{"compound": "zinc-blende SiGe", "system": "(110) face, 11.9 Å thick hydrogen-passivated film", "method": "SevenNet-0 (machine-learned potential)", "surface energy γ relative to the bulk crystal and gas-phase H2 [J m-2]": 0.138}